DFT results

1. alpha-Al2O3 (R-3c), C on Al's site next to a vacancy of Al, charge +1, spin 3/2, about C1 symmetry, nucleus: Al with 6 O at 1.89 to 1.95 Å, part of the defect, 3.71 Å from the atom with the most spin: DD-PBE0 on HSE06 geometries (remark: a state with opposed spins is lower; the ground state is unsure; the isotropic part lacks core polarization) isotropic ²⁷Al hyperfine coupling a -0.10 MHz, axial ²⁷Al hyperfine coupling b (A∥ = a + 2b) 0.18 MHz
2. 2H-AlN, Al vacancy defect, charge 0, spin 3/2, about C3v symmetry, nucleus: Al with 4 N at 1.86 to 1.89 Å, 1.86 Å from the atom with the most spin, mean of 6 alike: PBEsol on HSE06 geometries (remark: the isotropic part lacks core polarization) isotropic ²⁷Al hyperfine coupling a -7.08 MHz, axial ²⁷Al hyperfine coupling b (A∥ = a + 2b) 0.37 MHz